Crystal	Space group	Functional	Calculated direct band gap [eV]
ordered Sr0.5Ca0.5TiO3	P4/mmm	HSE06	3.644
SiGe	R-3m	HSEsol	0.998